Calculated properties

the reaction MoH2(EtCp)2* → MoH(EtCp)2* + H* on Mo(110) precovered with 9.1 H per nm² (surface cell area 1.75 nm²) was studied in harmonic transition-state theory on optB88-vdW//rev-vdW-DF2 (remark: the same calculation in rev-vdW-DF2 missed its lab check on clean surfaces' barriers; may be too fast, as any rise to the separated fragments isn't counted), where its log₁₀ of the reaction probability per gas-surface collision at 300 °C, without blocking by the layer equals 0.0.